Simulation summary

NTa (P63/mmc) by MACE-MPA-0 (machine-learned potential) -> elastic stiffness constant C44 137.3 GPa, ν_H 0.287, longitudinal sound velocity v_l (polycrystalline) 6.124 km/s, isotropic aggregate V_S 3.345 km/s, θ_D from elastic constants 502.9 K
Ca2CuMnO6 (P4/mmm) by PET-OMat-S (machine-learned potential) -> elastic stiffness constant C44 57.85 GPa
AuInSeTe (R3m) by SevenNet-0 (machine-learned potential) -> elastic stiffness constant C44 3.34 GPa, ν_H 0.370, longitudinal sound velocity v_l (polycrystalline) 2.200 km/s, isotropic aggregate V_S 0.999 km/s, θ_D from elastic constants 106.2 K
fluorite-type AuIn2 by GGA-PBEsol -> elastic stiffness constant C44 25.75 GPa, ν_H 0.360, longitudinal sound velocity v_l (polycrystalline) 3.172 km/s, isotropic aggregate V_S 1.484 km/s, θ_D from elastic constants 174.6 K; vs lab value: Debye temperature 187 K (CaF2 type, calorimetric, extrapolated to 0 K)
Au2FeNi4 (R-3m) by MACE-MPA-0 (machine-learned potential) -> elastic stiffness constant C44 56.24 GPa
CdCuO2 (P4/mmm) by MACE-MPA-0 (machine-learned potential) -> elastic stiffness constant C44 14.33 GPa, ν_H 0.375
ClCs2HfP (P-6m2) by PET-OMat-S (machine-learned potential) -> elastic stiffness constant C44 4.26 GPa, ν_H 0.388, longitudinal sound velocity v_l (polycrystalline) 2.899 km/s, isotropic aggregate V_S 1.239 km/s, θ_D from elastic constants 122.0 K
face-centered cubic Pt by vdW-DF-cx -> elastic stiffness constant C44 78.52 GPa, ν_H 0.405, longitudinal sound velocity v_l (polycrystalline) 4.069 km/s, isotropic aggregate V_S 1.625 km/s, θ_D from elastic constants 221.2 K; vs lab value: C44 76.5 GPa (fcc), Poisson's ratio 0.38 (293 K), longitudinal speed of sound 3.96 km/s (polycrystal, 293 K), transverse speed of sound 1730 m/s (293 K), Debye temperature 226 K (from elastic constants, derived from measured sound speeds)